Computed values

[DFT-r2SCAN] reduced-density amorphous InGaZnO4 (ρ = 5.24 g cm⁻³), O atom (bonded to 3 In and 1 Zn; 3.74 Å from the defect) at interstitial H (charge -1; as a hydroxyl; nearest metals Zn at 2.7 Å, In at 2.8 Å, Ga at 2.8 Å, In at 3.0 Å and Zn at 3.1 Å) (remark: not checked against measurements; a learned potential made the glass; metals trap two of the electrons, and in HSE06 such forms are almost never as stable as charge +1; includes a lasting rearrangement of the glass; without the cell's charged background, about 0.2 eV higher per unit of positive charge; with the core hole its sign may differ): initial-state O 1s core-level shift (CLS) from the mean O binding energy in the defect-free film = -0.06 eV, initial-state O 1s core-level binding energy shift relative to the same atom in the defect-free structure = -0.05 eV